When the (11-23) surface of Sc2Co3Al in R-3m is calculated with r2SCAN+rVV10, the surface energy is 2.17 J/m².

When an intermetallic Mg<sub>3</sub>TiNi<sub>2</sub>(111) slab in No. 227 (spin polarization neglected) is calculated with DFT-r2SCAN, the surface energy is 1.41 J/m².

We ran DFT-r2SCAN on an intermetallic ScPtZn<sub>2</sub>(011) slab in No. 59 and found that its surface energy is 1.40 J/m².

We ran r2SCAN+rVV10 on the (001) surface of CuHg2AlS4 in I-42m (remark: may be polar) and found that its surface energy is 1.45 J/m².

When an ordered Cd<sub>0.2</sub>Zn<sub>0.8</sub>S(21-30) slab in No. 186 is calculated with DFT-r2SCAN, the surface energy is 0.44 J/m².

When the (10-12) surface of calcium silver phosphide (CaAgP) in No. 194 is calculated with DFT-r2SCAN, the surface energy is 0.83 J/m².

When the (111) surface of titanium zinc nitride (Ti<sub>3</sub>Zn<sub>3</sub>N) in No. 227 is calculated with r2SCAN+rVV10, the surface energy is 2.18 J/m².

We ran r2SCAN+rVV10 on the (110) surface of LaNb(PO4)2(SO4) in Cc (remark: perhaps lowered by a distortion) and found that its surface energy is 0.79 J/m².

When the (10-14) surface of NaNbN2 in R-3m is calculated with DFT-r2SCAN, the surface energy is 0.74 J/m².

When a Ba<sub>15</sub>ZnO<sub>4</sub>F<sub>24</sub>(24-1) slab in No. 8 is calculated with DFT-r2SCAN, the surface energy is 0.35 J/m².

When a L10 PdZn(112) slab is calculated with DFT-r2SCAN, the surface energy is 1.56 J/m².

When the (21-30) surface of kotulskite (PdTe) in P63/mmc is calculated with DFT-r2SCAN, the surface energy is 0.51 J/m².

When the (100) surface of beryllium gallium tin arsenide (Be<sub>8</sub>GaSn<sub>7</sub>As<sub>16</sub>) in No. 82 is calculated with DFT-r2SCAN, the surface energy is 0.84 J/m².

We ran DFT-r2SCAN on the (100) surface of titanium vanadium silicide (Ti<sub>4</sub>VSi<sub>3</sub>) in No. 140 and found that its surface energy is 2.54 J/m².

When the (101) surface of Ag2BeSnS4 in I-4 is calculated with r2SCAN+rVV10 (remark: may be polar), the surface energy is 0.62 J/m².

When the (010) surface of CaGaO(BO3) in Ccc2 is calculated with DFT-r2SCAN, the surface energy is 0.42 J/m².

We ran DFT-r2SCAN on the (510) surface of copper germanide (Cu<sub>7</sub>Ge<sub>3</sub>) in No. 12 and found that its surface energy is 0.85 J/m².

When an ordered NaBr<sub>0.5</sub>Cl<sub>0.5</sub>(21-34) slab in No. 166 is calculated with DFT-r2SCAN, the surface energy is 0.28 J/m².

We ran r2SCAN+rVV10 on an ordered CaHf<sub>0.75</sub>Ti<sub>0.25</sub>O<sub>3</sub>(101) slab in No. 107 and found that its surface energy is 1.30 J/m².

We ran DFT-r2SCAN on the (331) surface of NiCd in Fd-3m and found that its surface energy is 1.23 J/m².

When a rutile SnO<sub>2</sub>(310) slab is calculated with r2SCAN+U, the surface energy is 1.64 J/m².

When an In<sub>31</sub>NbTe<sub>16</sub>Se<sub>32</sub>(110) slab in No. 8 is calculated with r2SCAN+rVV10, the surface energy is 0.42 J/m².

When the (211) surface of NpNi4Pt in F-43m is calculated with DFT-r2SCAN, the surface energy is 2.00 J/m².

When the (10-1) surface of potassium hafnium selenide (K<sub>2</sub>HfSe<sub>3</sub>) in No. 12 is calculated with r2SCAN+rVV10, the surface energy is 0.33 J/m².

We ran DFT-r2SCAN on an intermetallic La<sub>3</sub>Pd<sub>4</sub>Ga<sub>4</sub>(114) slab in No. 71 and found that its surface energy is 1.02 J/m².

When the (118) surface of palladium indium germanide (Pd<sub>7</sub>InGe<sub>2</sub>) in No. 139 is calculated with DFT-r2SCAN, the surface energy is 1.32 J/m².

When an ordered Ga<sub>0.25</sub>Al<sub>0.75</sub>P(331) slab in No. 215 is calculated with DFT-r2SCAN (remark: may be polar), the surface energy is 1.28 J/m².

When the (101) surface of SrTm2S4 in Pnma is calculated with DFT-r2SCAN, the surface energy is 0.81 J/m².

We ran DFT-PBEsol on an intermetallic Ti<sub>2</sub>CuGa(212) slab in No. 123 and found that its surface energy is 2.10 J/m².

When an intermetallic Er<sub>3</sub>Mn<sub>2</sub>Co<sub>7</sub>(10-11) slab in No. 166 is calculated with DFT-r2SCAN, the surface energy is 1.86 J/m².

We ran DFT-r2SCAN on the (112) surface of Mn5Sn7 in I4mm and found that its surface energy is 0.72 J/m².

When an ordered In<sub>0.75</sub>Al<sub>0.25</sub>P(101) slab in No. 121 is calculated with DFT-r2SCAN, the surface energy is 1.03 J/m².